{"formula": "tetragonal KO2", "sg": "I4/mmm", "xc": "r2SCAN+D3", "site-resolved spin magnetic moment of O [Bohr magnetons]": 0.32}
{"formula": "tetragonal CsO2", "xc": "B3LYP", "site-resolved spin magnetic moment of O [Bohr magnetons]": 0.31}